Q: What does r2SCAN+rVV10 give for matlockite-type BaBrF (P4/nmm) (at 300 K)?
A: The wavenumber below which vibrational modes carry 50% of the heat current is 55 cm-1 and the wavenumber below which vibrational modes carry 90% of the heat current is 106 cm-1.